[rev-vdW-DF2//r2SCAN+rVV10] initially bare Si(111), with adatoms and rest atoms (2×2), after adsorbing 5.2 Cl per nm², reaction HCl(g) → Cl(surface) + 1/2 H2(g), 1.53 nm² cell (remark: r2SCAN+rVV10 missed its lab check on metals; a rebuilt layer, which a real surface needn't reach): mean energy change of the reaction on going from zero to this coverage = -1.68 eV